DFT results

At the r2SCAN+rVV10 level, sulphuric acid (space group C2/c) (P = 3 GPa) shows a computed smallest direct gap of 7.621 eV.
At the DFT-HSE06 level, ScAlB2N4 (space group Pm) shows a computed smallest direct gap of 3.577 eV.